When Zn at the (10-13)[1-210] symmetric tilt boundary in hexagonal close-packed Ru (1.5 solute atoms per nm²) is calculated with RPBE (remark: the same calculation in r2SCAN missed its lab check), the min. E_seg, E(most stable segregation site) − E(most stable site in bulk Ru) is -0.60 eV.